Computed values

NiSb2O4 (space group P4_2/mbc) was studied in r2SCAN+U, where its density equals 5.75 g/cm³ and its energy above competing phases equals -28 meV/atom.
Within DFT (r2SCAN), Hf4Ta4C7 (space group R3m) (spin polarisation off) is found to have a density of 13.55 g/cm³, a cohesive energy of 8.26 eV/atom and a states at Fermi level of 0.234 per eV per atom.
Within hybrid DFT (HSE06), RbDyTe2 (space group R-3m) is found to have a density of 5.57 g/cm³ and an energy above competing phases of -139 meV/atom.
Within r2SCAN+rVV10, 2H-WSeS is found to have a density of 8.45 g/cm³, an energy above competing phases of 7 meV/atom and a cohesive energy of 5.48 eV/atom.